r²SCAN with a full core hole run on In-Ga-O in the amorphous phase (In:Ga at. ratio 1:5), O atom (neighbours Ga at 1.88 Å (which has 4 O), Ga at 1.90 Å (5 O), Ga at 1.91 Å (5 O)), quenched sample no. 8, free of defects, convolved with a 1 eV broadening function, energies calibrated on the observed peak of ZnO (remark: not checked against measurements; a learned potential made the glass) finished: maximum cross-section σ_max of the 1st of 3 O K-edge absorption peaks = 1.52 Mb, O K-edge XANES peak height (absolute cross section, 2nd of 3 peaks) = 0.81 Mb, maximum cross-section of the 3rd of 3 peaks in the O K-edge absorption spectrum = 0.55 Mb
r²SCAN with half a core hole run on low-density non-crystalline InGaZnO₄ (mass density 4.75 g/cm³), O atom (of a hydroxyl; neighbours In at 2.24 Å (which has 6 O), In at 2.25 Å (6 O), In at 2.25 Å (5 O); H at 0.977 Å; 0.98 Å from the defect) at interstitial H (charge +1; as a hydroxyl; nearest metals In at 2.8 Å, In at 2.8 Å, Ga at 2.8 Å, In at 2.9 Å and Ga at 2.9 Å), 1 eV broadening applied, energy calibrant: measured ZnO peak (remark: not checked against measurements; a learned potential made the glass) finished: maximum cross-section σ_max of the 1st of 2 O K-edge absorption peaks = 0.76 Mb, O K-edge XANES peak height (absolute cross section, 2nd of 2 peaks) = 2.00 Mb